With r²SCAN, we obtain for the (100) CuFrF3 surface (space group I4/mcm) (6.6 Å thick) (remark: doubtful) an electron work function of 5.60 eV.
Calculations on the (10-10) CoScGe surface (space group P-62m) (11.0 Å thick) with HSE yield an electron work function of 3.53 eV.
With HSE, we obtain for Ca3ScNSb2 (space group Immm) a theoretical bandgap energy of 0.46 eV.
With GGA-PBEsol, we obtain for CSn2Pb (space group Pmn21) a mean atomic volume of 25.9 Å^3/atom.
Calculations on the (010) ordered Ga0.5Al0.5BP2 surface (space group Cm) (3.5 Å thick) with GGA-PBEsol yield an ionization potential of 5.72 eV.
With RS-DDH, we obtain for an indium-for-hafnium substitution in Hf3La2O9 (space group I23) (site fraction 1/6) a theoretical energy separation between the highest filled and lowest empty states of 2.548 eV, a net magnetic moment of the simulation cell (spin only) of 1 μ_B and a largest on-site spin moment of 0.431 μ_B.
With optB88-vdW, we obtain for a zinc-for-magnesium substitution in Sn2Mg2Ca2Ba (space group R-3m) (site fraction 1/8) a density of states N(E) averaged over approximately E_F ± 0.4 eV of 0.238 states/eV per atom.
With HSE12s, we obtain for the (10-10) RuY6Sb2 surface (space group P-62m) (21.1 Å thick) (remark: doubtful: it includes the strain energy of another functional's geometry) a surface energy of 0.79 J/m^2.
With HSE03, we obtain for the (11-20) AuMn2C surface (space group R-3m) (4.3 Å thick) (remark: doubtful: it includes the strain energy of another functional's geometry) a surface energy of 1.53 J/m^2.
With GGA-PBEsol, we obtain for the (110) Cs5HF4 surface (space group I4/m) (13.4 Å thick) an ionization potential of 3.11 eV.
Calculations on the (110) AgPdSc2 surface (space group P4/mmm) (7.0 Å thick) with LDA (remark: doubtful: the k-mesh, or the interpolation on it, may be too coarse) yield a density of states N(E) averaged over approximately E_F ± 0.2 eV of 0.994 states/eV per atom.
Calculations on B4NP2As (space group Cm) with GFN1-xTB (tight binding) yield a density of states N(E) averaged over approximately E_F ± 0.4 eV of 0.081 states/eV per atom.
Calculations on MoLi2NaO3F3 (space group R3) with RPA@r²SCAN (remark: doubtful: it includes the strain energy of another functional's geometry) yield a ΔH_f of -2.59 eV/atom.
With r²SCAN, we obtain for Co5Fe2Si (space group Pbam) an a-axis length of 4.818 Å, a unit-cell parameter b of 9.435 Å and a unit-cell parameter c of 3.867 Å.
With HSE, we obtain for Al substituting for Hg in BeHgS2 (space group P-4m2) (1 in 8) a theoretical largest eigenvalue gap in the neighborhood of the Fermi level of 2.112 eV and a theoretical energy separation between the highest filled and lowest empty states of 0.000 eV.
With mBEEF, we obtain for HfZrIr6B (space group F-43m) a ΔH_f of -0.87 eV/atom.
With HSE, we obtain for Al8N4AsP3 (space group Cm) a theoretical bandgap energy of 0.75 eV.
Calculations on a neutral bismuth vacancy (site 1 of 2) in Y4GeBi2Te (space group P2/m) (supercell of 32 atoms) with HSE yield a density of states N(E) averaged over approximately E_F ± 0.4 eV of 0.191 states/eV per atom.
Calculations on a neutral Zr vacancy (site 1 of 2) in Zr2GaN (space group R3m) (28-atom cell) with LDA yield a density of states N(E) averaged over approximately E_F ± 0.4 eV of 0.421 states/eV per atom.
With rVV10, we obtain for a nanosheet of Pt3TeSe5 (space group R3) (layer number N = 1) a ΔH_f of -0.21 eV/atom.
With PET-OMat-S (machine-learned potential), we obtain for AlGa4Sb3Se3 (space group Pmm2) a ΔH_f of -0.31 eV/atom.
Calculations on a nitrogen-for-oxygen substitution (site 1 of 4) in VHfSi2O7 (space group C2) (site fraction 1/21) with r²SCAN yield a theoretical largest eigenvalue gap in the neighborhood of the Fermi level of 1.746 eV and a theoretical energy separation between the highest filled and lowest empty states of 0.000 eV.
Calculations on Co2V3Ta (space group Fmm2) with SOGGA11 yield a ΔH_f of -0.14 eV/atom.
With r²SCAN, we obtain for a neutral platinum self-interstitial in PtZr4Si (space group P4/mcc) (supercell of 24 atoms) a density of states N(E) averaged over approximately E_F ± 0.4 eV of 0.849 states/eV per atom.